ordered Rb0.5K0.5TlI2 in P2/m, monoclinic by r²SCAN+rVV10 -> calculated spin-orbit-corrected direct band-gap energy 2.97 eV
Na3Sc3MoO8 in C2/m, monoclinic by r²SCAN+U -> conduction-band effective mass 3.00 m0
AgCrZrS4 in Cm by r²SCAN -> energy above the convex hull 32 meV atom⁻¹, cohesive energy (E_coh) 4.57 eV atom⁻¹, crystallographic density Dx 4.42 g/cm^3
ordered Ba0.8Sr0.2HfO3 in R-3m, rhombohedral by HSE06 -> calculated Eg (with SOC) 5.13 eV
Ba6ZrS8 in Fm-3m, cubic by r²SCAN+rVV10 -> band gap pressure coefficient -20.6 meV/GPa, calculated band gap volume deformation potential 0.93 eV, calculated logarithmic volume derivative of the minimum direct bandgap 0.93 eV, bulk modulus (K) 45.1 GPa
Sr3Ir2Sb3 in Cmcm, orthorhombic by r²SCAN+rVV10 -> Fermi-level density of states g(EF) in the presence of SOC 0.55 per eV per atom
CaSc2Mg3 in P4/mmm by r²SCAN -> density of states at the Fermi level 0.71 per eV per atom
CaSc5S6 in C2/m, monoclinic by r²SCAN (remark: metallic, and in good metals electrons carry most of the heat) -> ratio of bulk to shear moduli (K/G) 1.67, longitudinal sound velocity 7.14 km/s, shear-wave speed cs 4.12 km/s, mean sound speed 4.57 km/s, characteristic Debye temperature Θ 516 K, minimal lattice thermal conductivity (k_min) 1.2 W m-1 K-1